Simulation summary

ordered Sc2Hf1.5Ti0.5Ir3 (Cm, no. 8) was studied in DFT-r2SCAN, where its average nearest-neighbor distance around Hf (CN = 7) equals 2.755 angstrom and its average nearest-neighbor distance around Ti (CN = 7) equals 2.719 angstrom.
The (001) surface of Ta2W (Cmcm) (9.2 Å film) was studied in r²SCAN+SOC, where its average DOS within approximately ±0.2 eV of the Fermi level equals 0.904 states/eV per atom.
The (101) surface of Nb4BSi (P4/mcc, no. 124) (t_film = 7.6 Å) was studied in DFT-HSE06 (remark: doubtful: it includes the strain energy of another functional's geometry), where its surface energy σ equals 2.91 J/m^2.
Within DFT-PBEsol, neutral antisite Mo on the Ag sublattice in Mo5Ag2 (I4/mmm, no. 139) (Ag-rich case, periodic cell with 35 atoms) is found to have a formation energy E_f of -1.02 eV.
ZnCd4S5 (I-4) was studied in DFT-HSE06, where its median optical transition energy E_med equals 7.152 eV.
A neutral C vacancy in Sc8C3NS3 (R-3m) (30-atom cell) was studied in DFT (LDA), where its average DOS within approximately ±0.4 eV of the Fermi level equals 0.446 states/eV per atom.
Zr2TaGe2 (P4/mbm, no. 127) was studied in BEEF-vdW, where its average DOS within approximately ±0.4 eV of the Fermi level equals 0.503 states/eV per atom.
A neutral C vacancy defect in TiNbCSn (P-6m2, no. 187) (32-atom host supercell) was studied in DFT-PBEsol, where its average DOS within approximately ±0.4 eV of the Fermi level equals 0.590 states/eV per atom.
Within HSE12s, the (11-20) surface of Ca2AgAuAs2 (P-6m2, no. 187) (t_film = 4.4 Å) is found to have a computed bandgap energy of 1.00 eV.
Ag2CdSnS3Se (Cm, no. 8) was studied in SG4, where its E_form equals -0.29 eV atom⁻¹.
A substitutional Re impurity at the W site in WMo2Cr (P4mm, no. 99) (sublattice concentration 1/8) was studied in DFT (LDA), where its average DOS within approximately ±0.4 eV of the Fermi level equals 0.750 states/eV per atom.
Within HSE12, the (010) surface of AgZnGaTe3 (Cm) (8.7 Å film) is found to have an ionization potential of 5.81 eV.